We ran LDA on the (11-20) surface of Zn2SeTe (P3m1) (6.1 Å film) and found that its average nearest-neighbour interatomic distance is 2.419 Å, its slab thickness between the outermost nuclei is 4.610 Å and its closest atom–atom distance is 2.348 Å. When a (10-10) surface slab of InSc2 (approx. thickness 9 Å, Hf instead of the outermost Sc) is calculated with GGA-PBEsol, the average nearest-neighbour interatomic distance is 2.910 Å, the separation of the outermost nuclei along the surface normal is 7.263 Å and the minimum distance d_min from a substitution site to any atom in the rest of the slab is 2.814 Å. We ran GGA-PBE on a SnSi2C3(100) slab (Imm2, #44) (6.5 Å slab) and found that its average nearest-neighbour interatomic distance is 1.874 Å, its slab thickness between the outermost nuclei is 4.957 Å and its closest atom–atom distance is 1.787 Å. When the (11-20) surface of ScInN2 (R-3m) (8.2 Å film) is calculated with GGA-PBE, the average nearest-neighbour interatomic distance is 2.193 Å, the slab thickness between the outermost nuclei is 6.554 Å and the closest atom–atom distance is 2.087 Å. When a MoW2(010) slab (Fmmm, #69) (4.5 Å slab) is calculated with GGA-PBE, the average nearest-neighbour interatomic distance is 2.598 Å, the slab thickness between the outermost nuclei is 2.063 Å and the closest atom–atom distance is 2.586 Å. We ran GGA-PBE on a Cd3SSeTe(010) slab (Imm2, #44) (6.6 Å slab) and found that its average nearest-neighbour interatomic distance is 2.612 Å, its slab thickness between the outermost nuclei is 5.042 Å and its closest atom–atom distance is 2.519 Å. We ran GGA-PBE on a delafossite silver aluminate(11-20) slab (R-3m, #166) (5.8 Å slab) and found that its average nearest-neighbour interatomic distance is 1.890 Å, its slab thickness between the outermost nuclei is 4.660 Å and its closest atom–atom distance is 1.786 Å. When an InScYN3(11-20) slab (P3m1, #156) (10.1 Å slab) is calculated with GGA-PBE, the average nearest-neighbour interatomic distance is 2.184 Å, the slab thickness between the outermost nuclei is 8.594 Å and the closest atom–atom distance is 2.047 Å.